| Crystal | Space group | Method | Average distance from the Zn site to its 4 nearest neighbors [angstrom] |
|---|---|---|---|
| monoclinic Zn₄HgS₂Te₃ | No. 8 | HSE06 | 2.553 |
| monoclinic dizinc stannate | No. 12 | r2SCAN | 1.974 |
| monoclinic MgZn₃SeSTe₂ | No. 8 | HSE06 | 2.562 |